Computed values

Calculations on KScPo2 (space group P63/mmc, no. 194) with MS2 (remark: doubtful: it includes the strain energy of another functional's geometry) yield a formation energy per atom of -1.00 eV/atom. Calculations on rock-salt ZrN (space group Fm-3m) (+3% biaxial strain in the (111) plane) with r2SCAN yield a cell length a of 4.642 angstrom, a crystal density of 7.001 g/cc, an average nearest-neighbor distance ⟨dNN⟩ of 2.321 angstrom, a minimum first-shell distance around N of 2.321 angstrom, a longest N–neighbour distance in the first coordination sphere of 2.321 angstrom and a (111) out-of-plane strain of -2.442 %. Experiment gives unstrained ZrN (Fm-3m) a density of 7.32 g/cm³ (theoretical density). Experiment gives unstrained ZrN (fcc, Fm-3m) a = 4.577 Å. Calculations on TeO3 (space group R-3c) (+1.2% biaxial strain in the (0001) plane) with PET-OMat-S (machine-learned potential) yield an E_strain of 1.423 meV/atom and an average in-plane stress (tensile positive) of 1.555 GPa. Calculations on Y3Ag4InSe8 (yttrium silver indium selenide) (space group C2/m, no. 12) with PBEsol yield a formation energy per atom of -0.87 eV/atom.